| formula | case | theory | remark | TS energy relative to isolated reactants [eV] | reverse barrier from the adsorbed products [eV] |
|---|---|---|---|---|---|
| α-quartz SiO2(10-10) with 7.6 vicinal silanols per nm² | etch step (*O)3SiF + HF(g) + NH3(g) → (*O)2SiF2 + *OH + NH3(g) (HF breaking the Si-O back bond, with NH3 as the proton's relay), computational cell spanning 1.31 nm² in the surface plane | RPBE//r2SCAN+rVV10 | r2SCAN+rVV10 missed its lab check on barriers; a higher saddle may lie on the way; the reference surface relaxed to a lower form | 0.92 | 0.17 |